Computed values

Task: estimate the r2SCAN result for the (10-14) facet of hexagonal Er2NiAs2 (P63/mmc) (As-terminated, with Er beneath).
Answer: surface formation energy 1.2 J/m²

Task: estimate the r2SCAN result for the (110) facet of cubic Ti6Ga2C (Fm-3m) (terminated by a half-occupied layer of Ti, with Ti2Ga2C beneath).
Answer: surface formation energy 2.2 J/m²

Q: What does r2SCAN give for the (10-11) surface of Li2CuAs (P63/mmc) (ending in Li over LiCu)?
A: The surface formation energy is 0.8 J/m².

Q: What does r2SCAN give for the (103) facet of orthorhombic LaRh5Si2 (Immm) (Si-terminated, with 2 Rh beneath)?
A: The surface formation energy is 1.7 J/m².

Q: What does r2SCAN+rVV10 give for the (111) facet of vacancy-ordered double perovskite Cs2TeBr6 (Fm-3m) (CsBr3-terminated, with Te beneath)?
A: The surface formation energy is 0.1 J/m².

Task: estimate the r2SCAN+rVV10 result for the (001) surface of MoTe2 (Cmce) (ending in Te over Mo, pattern: 1 of 2 that end so).
Answer: surface formation energy 0.2 J/m²

Task: estimate the r2SCAN result for the (20-1) surface of Ce3Si2S8Br (C2/c) (ending in S over S, S and S).
Answer: surface formation energy 0.4 J/m²

Q: What does r2SCAN give for the (010) surface of Bi4MnS7 (C2/m) (ending in Bi4MnS7 over Bi4MnS7)?
A: The surface formation energy is 0.4 J/m².

Q: What does r2SCAN give for the (0001) facet of trigonal Hf2N2S (P-3m1) (terminated by a half-occupied layer of S, with Hf beneath)?
A: The surface formation energy is 1.1 J/m².

Q: What does r2SCAN give for the (101) facet of orthorhombic TbZn3 (Pnma) (Zn-terminated, with Tb beneath)?
A: The surface formation energy is 1.3 J/m².

Task: estimate the r2SCAN result for the (100) facet of cubic YCu4Au (F-43m) (terminated by a half-occupied layer of Au, with 2 Cu beneath).
Answer: surface formation energy 1.5 J/m²

Task: estimate the r2SCAN+rVV10 result for the (10-1) facet of kermesite (Sb2OS2) (S-terminated, with S and 2 Sb beneath).
Answer: surface formation energy 0.2 J/m²

Task: estimate the r2SCAN result for the (01-2) facet of triclinic Gd4Hf3O12 (P-1) (terminated by 2 O, with O beneath).
Answer: surface formation energy 0.9 J/m²

Task: estimate the r2SCAN result for the (11-20) facet of rhombohedral LaAlH6 (R-3m) (terminated by 2 H, with LaAlH2 beneath).
Answer: surface formation energy 0.5 J/m²

Task: estimate the r2SCAN result for the (001) facet of orthorhombic LaPtSi2 (Cmcm) (LaPtSi2-terminated, with LaPtSi2 beneath).
Answer: surface formation energy 1.2 J/m²

Task: estimate the r2SCAN result for the (31-1) facet of monoclinic Ba2Hf3O8 (C2/m) (O-terminated, with O and Hf beneath).
Answer: surface formation energy 0.7 J/m²

Task: estimate the r2SCAN result for the (111) facet of ceria (CeO2) (Fm-3m) (O-terminated, with Ce beneath).
Answer: surface formation energy 0.9 J/m²
In experiments on CeO2 (Fm-3m), the mean surface energy is 1.16 J/m² (surface enthalpy, anhydrous surface, averaged over facets, calorimetry on nanoparticles).

Q: What does r2SCAN give for the (100) facet of cubic perovskite CsSrF3 (terminated by a half-occupied layer of CsF, with SrF2 beneath)?
A: The surface formation energy is 0.4 J/m².

Task: estimate the r2SCAN+rVV10 result for the (100) facet of tetragonal InF (P4/nmm) (InF-terminated, with InF beneath).
Answer: surface formation energy 0.3 J/m²

Q: What does r2SCAN give for the (010) facet of orthorhombic Pr11Ni4In9 (Cmmm) (terminated by 2 In, with 2 Pr beneath)?
A: The surface formation energy is 1.1 J/m².

Task: estimate the r2SCAN result for the (110) facet of monoclinic Sr8Mn2FeN8 (C2/m) (Sr-terminated, with N beneath).
Answer: surface formation energy 0.8 J/m²

Task: estimate the r2SCAN result for the (112) facet of orthorhombic CaNiGa4 (Cmcm) (Ga-terminated, with Ni beneath).
Answer: surface formation energy 1.0 J/m²

Task: estimate the r2SCAN result for the (101) facet of tetragonal Y5MgCu4 (P4/mmm) (terminated by a half-occupied layer of YMg, with Y beneath).
Answer: surface formation energy 1.4 J/m²

Q: What does r2SCAN give for the (110) facet of tetragonal SrIr4B4 (P42/n) (terminated by a half-occupied layer of Sr, with B beneath)?
A: The surface formation energy is 1.6 J/m².

Task: estimate the r2SCAN result for the (001) facet of monoclinic Ba5SrAu5 (C2/m) (terminated by a half-occupied layer of Ba, with BaAu beneath).
Answer: surface formation energy 0.5 J/m²

Q: What does r2SCAN give for the (001) facet of tetragonal YbPd2Ge2 (I4/mmm) (terminated by a half-occupied layer of Yb, with Ge beneath)?
A: The surface formation energy is 1.2 J/m².

Task: estimate the r2SCAN result for the (100) surface of Ba2Cu3VS6 (C2/c) (ending in Ba over 3 S).
Answer: surface formation energy 0.3 J/m²

Q: What does r2SCAN give for the (110) facet of triclinic Ga7AlO12 (P-1) (Ga3AlO8-terminated, with 4 Ga beneath)?
A: The surface formation energy is 0.7 J/m².

Q: What does r2SCAN give for the (01-1) surface of LuMoO4Br (P-1) (ending in O over Br and Lu)?
A: The surface formation energy is 0.5 J/m².

Q: What does r2SCAN give for the (001) facet of tetragonal BaMgSi (P4/nmm) (Ba-terminated, with Si beneath)?
A: The surface formation energy is 0.3 J/m².

Q: What does r2SCAN give for the (10-1) facet of monoclinic La2MgTiO6 (P21/c) (O-terminated, with O and O beneath)?
A: The surface formation energy is 1.3 J/m².

Q: What does r2SCAN give for the (110) facet of cubic LiRhGa2 (Fm-3m) (LiRhGa2-terminated, with LiRhGa2 beneath)?
A: The surface formation energy is 1.0 J/m².